Simulation summary

PET-OMAD-S (machine-learned potential) run on CaYRh4 (No. 216) finished: Poisson's ratio from the Hill-averaged bulk and shear moduli = 0.314, longitudinal wave speed cL in a polycrystal = 5.214 km/s, transverse acoustic velocity vT in polycrystalline form = 2.717 km/s, Debye temperature ΘD from the average sound velocity = 351.0 K
PBEsol run on Sc3InO (No. 221) finished: Poisson's ratio from the Hill-averaged bulk and shear moduli = 0.233, longitudinal wave speed cL in a polycrystal = 6.233 km/s, transverse acoustic velocity vT in polycrystalline form = 3.675 km/s, Debye temperature ΘD from the average sound velocity = 471.5 K
PBEsol run on TaTiMo2 (No. 65) finished: Poisson's ratio from the Hill-averaged bulk and shear moduli = 0.353, longitudinal wave speed cL in a polycrystal = 5.280 km/s, transverse acoustic velocity vT in polycrystalline form = 2.515 km/s, Debye temperature ΘD from the average sound velocity = 334.9 K
PBEsol run on HfZr3CN3 (No. 221) finished: Poisson's ratio from the Hill-averaged bulk and shear moduli = 0.234, longitudinal wave speed cL in a polycrystal = 7.500 km/s, transverse acoustic velocity vT in polycrystalline form = 4.420 km/s, Debye temperature ΘD from the average sound velocity = 638.3 K